Calculated properties

| Formula | Symmetry | Method | Result | expt. |
|---|---|---|---|---|
| CsEuCl3 | Pnma | r2SCAN+rVV10 | D_calc 3.82 g cm⁻³; E_hull (compound itself excluded from the hull) 4 meV atom⁻¹; cohesive energy Ec 4.06 eV per atom | - |
| Bi4GeTe7 | P-3m1 | r2SCAN+rVV10 | D_calc 7.44 g cm⁻³; E_hull (compound itself excluded from the hull) 11 meV atom⁻¹; cohesive energy Ec 2.87 eV per atom | density = 7.61 g/cm³ (hexagonal) |
| CuHfRbSe3 | Cmcm | GGA-PBE | D_calc 6.03 g cm⁻³; E_hull (compound itself excluded from the hull) -112 meV atom⁻¹; cohesive energy Ec 4.21 eV per atom | - |
| Ac2CoMnO6 | P63mc | r2SCAN+U | D_calc 8.80 g cm⁻³; E_hull (compound itself excluded from the hull) 62 meV atom⁻¹ | - |
| bertrandite Be4H2O9Si2 | - | r2SCAN+rVV10 | D_calc 2.66 g cm⁻³; E_hull (compound itself excluded from the hull) -5 meV atom⁻¹; cohesive energy Ec 5.97 eV per atom | density = 2.6 g/cm³ (bertrandite) |
| Ni2In-type barium hydride | - | r²SCAN | D_calc 4.52 g cm⁻³; E_hull (compound itself excluded from the hull) 20 meV atom⁻¹; cohesive energy Ec 2.85 eV per atom | BaH2 (Pnma): density = 4.21 g/cm³ (298 K) |
| YNi | Pm-3m | r²SCAN | D_calc 6.41 g cm⁻³; cohesive energy Ec 4.70 eV per atom; density of states at the Fermi level 0.65 per eV per atom | - |
| HgO3Ta | P-31m | r2SCAN+rVV10 | D_calc 7.89 g cm⁻³; E_hull (compound itself excluded from the hull) 67 meV atom⁻¹; cohesive energy Ec 5.77 eV per atom | - |
| double perovskite Cl6Cs2CuSb | - | r2SCAN+rVV10 | D_calc 4.02 g cm⁻³; E_hull (compound itself excluded from the hull) 17 meV atom⁻¹; cohesive energy Ec 3.20 eV per atom | - |
| As3LaRh4 | P4/mmm | r²SCAN | D_calc 9.02 g cm⁻³; E_hull (compound itself excluded from the hull) 49 meV atom⁻¹; cohesive energy Ec 5.10 eV per atom; density of states at the Fermi level 0.46 per eV per atom | - |
| Zr2WNiSi2 | P-62m | r²SCAN | D_calc 8.30 g cm⁻³; E_hull (compound itself excluded from the hull) 123 meV atom⁻¹; cohesive energy Ec 6.24 eV per atom; density of states at the Fermi level 0.22 per eV per atom | - |
| lithium orthoantimonate | Cmmm | r²SCAN | D_calc 4.57 g cm⁻³; E_hull (compound itself excluded from the hull) 58 meV atom⁻¹; cohesive energy Ec 4.29 eV per atom | - |